DFT results

| crystal | system | functional | remark | result |
|---|---|---|---|---|
| pristine (100) surface of TiN | reaction PC4H10O3* → C4H8 + PH2O3* at a full inhibitor layer of butylphosphonic acid (bound by BuPO3H2 → PC4H10O3* + ½ H2; 5.6 per nm²), slab cell with a surface area of 1.78 nm² | transition-state theory on rev-vdW-DF2//r²SCAN+rVV10 | r2SCAN+rVV10 missed its lab check on layers' densities and losses; other bonds change too; the saddle may be that of another motion; with estimated vibrations | log10(k_f/s⁻¹) at 250 °C -26.7 |
| amorphous HfO2 with 6.7 OH per 100 Å² of surface | reaction O-[C5H10F3Si]* + Hf(NMe2)4 → O-Hf(NMe2)3* + [C5H10F3Si]NMe2 (Hf(NMe2)4 = tetrakis(dimethylamido)hafnium) at a full inhibitor layer of (dimethylamino)dimethyl(3,3,3-trifluoropropyl)silane (bound by SiMe2(C2H4CF3)(NMe2) + H* → SiC5H10F3* + C2H7N; 1.7 per nm²), less one molecule per cell,, 1.19 nm² supercell, gas pressure 10 Pa | transition-state theory on optB88-vdW//r²SCAN+rVV10 | not checked against measurements; an unconfirmed saddle; one patch of a glass that a learned potential made; the separated products may be too high; with estimated vibrations | lg(r_net / s⁻¹) per site, competing pathways excluded, T = 150 °C -10.0; lg(r_net / s⁻¹) per site, competing pathways excluded, T = 250 °C -7.6; lg(r_net / s⁻¹) per site, competing pathways excluded, T = 350 °C -7.6 |
| bare W(110) | HfCl4 adsorbed on a full inhibitor layer of butylsilane (bound by SiH3(nBu) → SiC4H11* + ½ H2; 4.7 per nm²), 1.48 nm² cell, gas at 10 Pa | transition-state theory on r²SCAN+rVV10 | not checked against measurements; with estimated vibrations | log10 of the equilibrium fractional coverage of the molecular (non-dissociated) precursor state at 250 °C, ignoring its reactions -10.0 |